Simulation summary

strontium palladium phosphide Sr2Pd4P3 (I-4m2, #119) by r²SCAN → clean-limit λL (r2SCAN, SOC-corrected where applicable) 69 nm, r2SCAN superconducting coherence length in the clean limit, including any spin-orbit correction 2864 nm, λ × mean-squared phonon energy from r2SCAN (SOC correction included, if any) 163 meV², logarithmic average phonon frequency ω_log in r2SCAN, including any spin-orbit correction 15.1 meV, depairing current density Jd of the defect-free crystal 0.74 MA/cm²
ordered NaIn0.5Al0.5Te2 (I-4, #82) by Boltzmann equation in the hybrid HSE06 → wave-like tunneling fraction of κL at 300 K from the Boltzmann transport equation with HSE06 9.00 %, anisotropy factor κ_lat(max)/κ_lat(min) at T = 300 K from the BTE with the HSE06 hybrid functional 1.05, smallest principal value of the HSE06 BTE lattice thermal conductivity tensor at 300 K 0.92 W m⁻¹ K⁻¹, mean relative phonon linewidth at 300 K (BTE, HSE06) 3.90 %, orientation-averaged phonon thermal conductivity at 300 K calculated with the HSE06 hybrid functional 0.952 W m⁻¹ K⁻¹